Within HSE06, Bi1 C2 K1 O6 (space group C2/c) is found to have a magnetic moment of 0.0 Bohr magnetons per atom.
Hg2 Mg1 Pd5 (space group I4/mmm) was studied in r2SCAN, where its G-modulus equals 42 GPa and its E-modulus equals 115 GPa.
Mg3Ag2 (space group I4/mmm) was studied in r2SCAN, where its ρ equals 5.09 g/cm3, its signed distance to the hull of all other phases (positive above) equals 6 meV/atom, its cohesive energy (E_coh) equals 2.35 eV per atom and its N(EF) equals 0.26 per eV per atom.
Ag5 Al1 Mg2 (space group Pbam) was studied in LDA, where its G-modulus equals 33 GPa and its E-modulus equals 90 GPa.
Ba1 Er2 O4 (space group Pnma) was studied in HSE06 (remark: 4f moments left out), where its magnetic moment equals 0.0 Bohr magnetons per atom.
BiSb3S6 (space group P21/m) was studied in r2SCAN+rVV10, where its atomic volume equals 25 Å3/atom.
Mo1 Ru2 (space group C2/m) was studied in r2SCAN, where its formation energy per atom equals 0.0 eV per atom.
Within r2SCAN, Gd3 O36 Sb1 Ta12 (space group Cm) (remark: the magnetic order is undecided) is found to have a largest atom-resolved magnetic moment of 6.89 Bohr magnetons, a saturation magnetisation μ_0M_s of 0.12 T and a magnetic energy difference ΔE = E_other − EFM (lowest-energy other order) of 0.0 meV per magnetic atom.
Y3Te2 (space group Pnma) was studied in r2SCAN+rVV10, where its ρ equals 6.12 g/cm3, its signed distance to the hull of all other phases (positive above) equals -7 meV/atom, its cohesive energy (E_coh) equals 4.89 eV per atom and its N(EF) equals 0.38 per eV per atom.
Within r2SCAN, the (001) surface plane of Ag1 Al1 S4 Sn1 (space group P4122) is found to have a γ_surf of 0.5 J m⁻².
Within revTPSS, θ-copper dialuminide is found to have a ρ of 4.51 g/cm3 and a N(EF) of 0.34 per eV per atom. Experiment gives it a density of 4.27 g/cm³ (θ).
Within r2SCAN, Ir1 Re5 Ti6 (space group Immm) is found to have a G-modulus of 102 GPa and an E-modulus of 268 GPa.
Ba1 Cr1 F5 (space group P212121) was studied in r2SCANh, where its calculated minimum vertical gap between the valence and conduction bands equals 5.15 eV, its bandgap calculated with spin–orbit coupling (SOC) equals 5.14 eV, its ρ equals 4.85 g/cm3 and its signed distance to the hull of all other phases (positive above) equals -75 meV/atom.
Within r2SCAN, Cd1 N1 Zr2 (space group P63/mmc) is found to have a bulk elastic modulus of 129 GPa.
The (010) surface plane of Cd1 Mg1 S1 Se1 (space group Pna21) was studied in r2SCAN, where its γ_surf equals 0.5 J m⁻².
Within r2SCAN, Ge1 Pt5 (space group Cmmm) is found to have a calculated energy gap of 0.0 eV.
The (110) surface plane of Ga4 Sb2 Sn1 Te1 (space group I-42m) was studied in HSE06, as a correction to r2SCAN+rVV10, where its ionisation energy calculated with HSE06 equals 4.75 eV and its electron affinity (EA) from the HSE06 hybrid functional equals 3.98 eV.
Within r2SCAN, the (110) surface plane of Sn5 Sr3 (space group Cmcm) is found to have a γ_surf of 0.5 J m⁻².
Mo1 Ni9 Zn2 (space group P4/mmm) was studied in r2SCAN, where its Fermi velocity (RMS average) equals 2.33 10⁵ m/s, its ωp,a equals 2.93 eV, its ωp,b equals 2.93 eV and its plasma frequency along the c axis equals 1.11 eV.
Within r2SCAN, the (101) surface plane of Hf1 P1 Zr1 (space group Pnma) (remark: on (101), with the saddle 0.35 eV below the gas) is found to have a dissociative adsorption barrier of gas-phase H2 (r2SCAN) of 0 eV.
Within r2SCAN, averaged at 300 K, over all directions, Ho2 O2 Se1 (space group P-3m1) is found to have a direction-averaged hole mass of 0.74 m0.
Within r2SCAN, O5 S1 Te1 (space group P-1) is found to have a G-modulus of 23 GPa and an E-modulus of 58 GPa.
Dy1 Rb1 Se4 (space group P4/nbm) was studied in r2SCAN+rVV10 (remark: 4f levels left out), where its calculated energy gap equals 0.7 eV.
Within r2SCAN+rVV10, BeSnSb2 (space group I-42d) is found to have a ρ of 5.54 g/cm3, a signed distance to the hull of all other phases (positive above) of -18 meV/atom and a cohesive energy (E_coh) of 3.26 eV per atom.